Compound & System & Method & Share of the mode's kinetic energy (on the defect's P) & Share of the mode's kinetic energy (on a Ga 2.28 Å from the defect's P, the higher in share of 2 such) & Share of the mode's kinetic energy (on a Ga 2.28 Å from the defect's P, the lower in share of 2 such) & Angle of the motion from the c axis (for the defect's P) [degrees] \\
\hline
hexagonal gallium(III) nitride & complex formed by interstitial Ga and P replacing N (Ga_i–P_N), charge +3, Cs symmetry, local vibrational mode: the 3rd highest of 3, in a phonon gap & r2SCAN & 0.70 & 0.11 & 0.10 & 90 \\